Simulation summary

Calculations on Ta2WSi6 in C222 with DFT (r2SCAN) yield a volume-normalized absorption cross section of a small nanosphere in water (400–700 nm) of 6.3 μm²/μm³ and a volume-normalized absorption cross section of a small nanosphere in water (700–1350 nm) of 3.1 μm²/μm³.
Calculations on orthorhombic Pt3 Sc2 Si5 in Ibam with DFT (r2SCAN) yield a volume-normalized absorption cross section of a small nanosphere in water (400–700 nm) of 12 μm²/μm³ and a volume-normalized absorption cross section of a small nanosphere in water (700–1350 nm) of 4.7 μm²/μm³.